LAK ΔSCF on r²SCAN geometries gives the O atom (of those within 4 Å) whose 1s level changes most at an O vacancy holding one H (charge +1) in a-InGaZnO4 (remark: not checked against measurements; a learned potential made the glass; without the cell's charged background, about 0.2 eV higher per unit of positive charge; some sites aren't minima in HSE06; some sites include a lasting rearrangement of the glass) a mean O 1s binding-energy shift of the 3 sites coordinated by 1 In and 3 Zn, referenced to the mean for O in the defect-free film of 0.10 eV.